DFT results

Compound, Space group, Case, Method, Remark, Effective mass of electrons [mₑ]
ZrMoO5, "Pm, no. 6", "biaxial ε∥ = +0.5%, (010) plane", DFT (PBE), "doubtful: the k-points may have missed a band edge, or a crossing of bands", 0.74
Zn4SSeTe2, "Pm, no. 6", -, DFT (PBEsol), -, 0.10